Simulation summary

[DFT-PBEsol] wurtzite ZnS(11-20) slab (P63mc), 7.6 Å thin film: ionization energy = 6.20 eV; vs experiment: ZnS (phase not stated): ionisation energy = 7.5 eV
[SCAN] WSSe (R3m), 2D sheet, layer number N = 1 (remark: doubtful): ionization energy = 5.23 eV
[RPBE+D3] Al2PCl (Pmn21), 2D sheet, layer number N = 1: ionization energy = 6.01 eV
[DFT (LDA)] CdHgAsI(11-20) slab (R3m), 8.9 Å thin film: ionization energy = 5.20 eV
[HSE06@PBE] GeSi3O8(010) slab (Immm), 9.0 Å thin film: ionization energy = 9.14 eV
[DFT-PBE] GaN(10-10) slab, 11.2 Å thin film: ionization energy = 5.66 eV; vs experiment: GaN (P63mc): ionisation energy = 7.5 eV (p-type; sum of electron affinity and band gap)
[DFT-PBE] Ga2Al3P3As2(010) slab (Cm), 5.9 Å thin film: ionization energy = 5.34 eV
[DFT-r2SCAN] ZrO2 (P42/nmc), (100) surface, 10.8 Å film (remark: doubtful: the cells may differ in a second way, such as a distortion that only some of them made, so their differences needn't come from the stated change): ionization energy = 6.09 eV
[DFT (LDA)] MgZnO2 (Pmc21), (010) surface, 16.8 Å film: ionization energy = 5.48 eV
[DFT-PBEsol] Al2TeSe, Sb substituting for Se in a sheet, 1 in 9 (remark: doubtful): ionization energy = 5.17 eV
[DFT-r2SCAN] cubic GeTe(100) slab (Fm-3m), 6.0 Å thin film (remark: doubtful: the cells may differ in a second way, such as a distortion that only some of them made, so their differences needn't come from the stated change): ionization energy = 3.98 eV
[TPSS] SrMg2Bi2(11-20) slab (P-3m1), 9.6 Å thin film: ionization energy = 4.00 eV
[DFT-PBE] wurtzite InSb(11-20) slab, 6.9 Å thin film: ionization energy = 4.86 eV; vs experiment: InSb (F-43m): ionisation energy = 4.77 eV (photothreshold)
[DFT-PBE] body-centered tetragonal C(101) slab, H-capped slab of thickness 6.5 Å: ionization energy = 3.26 eV
[DFT-r2SCAN] Sb3GaSe4Te2, 2D sheet (remark: doubtful): ionization energy = 5.16 eV
[DFT-PBE] InGaMgO4 (R3m), (11-20) surface, 8.4 Å film: ionization energy = 6.05 eV
[DFT-PBEsol] SnGe5 (P3m1), (11-20) surface, 8.4 Å film, hydrogen-capped: ionization energy = 4.47 eV
[DFT-PBEsol] Ge2SiN4(010) slab (P21/m), 4.5 Å thin film: ionization energy = 6.03 eV
[PBE+D3(BJ)] SnSSe (P3m1), 2D sheet, 5-layer (remark: doubtful): ionization energy = 6.23 eV
[DFT (LDA)] GeBi2Te4 (R-3m), 2D sheet, layer number N = 1: ionization energy = 5.27 eV
[WC] Bi2BrCl5, 2D sheet (remark: doubtful): ionization energy = 7.76 eV
[DFT-r2SCAN] AlSb(110) slab, 4.4 Å thin film: ionization energy = 5.39 eV; vs experiment: ionisation energy = 5.22 eV (single crystal, (110) face, 2e+17 carriers per cm³, 300 K, p-type, photoemission threshold)
[RPBE] SrH2, thin film exposing the (111) face, ≈10 Å thick, H → Br substitution at the outermost H sites: ionization energy = 6.65 eV
[PBE0] xenotime YPO4(110) slab (I41/amd), 4.9 Å thin film: ionization energy = 8.88 eV
[r²SCAN+rVV10] Mo4Se5S3 (Cm), sheet, 1 layer (remark: doubtful): ionization energy = 5.67 eV
[DFT-PBEsol] GeSiN2O(001) slab (P21), 19.3 Å thin film: ionization energy = 6.55 eV
[DFT-PBE] CdHfO3(11-20) slab (R3c), 8.3 Å thin film: ionization energy = 6.27 eV
[r²SCAN+D3(BJ)] chalcopyrite ZnGeP2(110) slab, 5.8 Å thin film: ionization energy = 5.64 eV
[DFT-PBEsol] monoclinic CaC2-II(010) slab, 4.1 Å thin film: ionization energy = 5.87 eV
[DFT-PBE] Si2CGe(010) slab (Cm), 6.9 Å thin film: ionization energy = 4.35 eV
[DFT-PBE] BP, thin film exposing the (110) face, ≈11 Å thick, P → N substitution at the outermost P sites: ionization energy = 4.99 eV
[DFT-PBE] hexagonal-diamond Ge (P63/mmc), (10-10) surface, 13.9 Å film, hydrogen-capped: ionization energy = 4.21 eV